Simulation summary

1. Pt$_{2}$SSe$_{2}$Te in P2$_{1}$, No. 4, two-dimensional crystal, 2-layer: r2SCAN+rVV10 cleavage energy 0.4 J/m2
2. ScZr2Zn3 in P4/mmm, (101) surface, 12.4 Å film: r²SCAN density of states within about 0.2 eV of the Fermi level 0.799 states/eV per atom
3. Rb$_{2}$IBrF$_{2}$ in Cmcm, No. 63: SevenNet-l3i5 (machine-learned potential) bulk modulus 18 GPa
4. Zr3TiMoC5 in Cm, neutral C vacancy (site 3 of 5), 30-atom cell: HSE density of states within about 0.4 eV of the Fermi level 0.215 states/eV per atom
5. Sr$_{3}$CaAu$_{2}$P$_{2}$ in Cm, No. 8: PET-OMat-S (machine-learned potential) shear modulus (Hill average) 15.73 GPa, Young's modulus (Hill average) 40.40 GPa, highest zone-centre vibration of the computed cell 260.0 cm⁻¹, energy of mixing from Sr2AuP and Ca2AuP in the R3m structure 5.359 meV/atom, Poisson's ratio (Hill average) 0.284, longitudinal speed of sound in a polycrystal 3.208 km/s
6. NaSr$_{2}$Ta$_{3}$O$_{9}$ in P$\bar{3}$m1, No. 164, neutral Na antisite on the Ta site (Na$_{Ta}$) (site 2 of 2), relative to the pure elements, supercell of 30 atoms: SevenNet-0 (machine-learned potential) formation energy 0.2 eV
7. ScAgZrSe4 in Imma, neutral Sc vacancy, 28-atom cell: HSE calculated widest gap near the Fermi level 0.945 eV, calculated gap between filled and empty levels 0.000 eV
8. Y$_{6}$SbTe$_{3}$S$_{2}$ in C2/m, No. 12, neutral Te vacancy (V$_{Te}$) (site 1 of 2), 36-atom simulation cell: r²SCAN density of states within about 0.4 eV of the Fermi level 0.437 states/eV per atom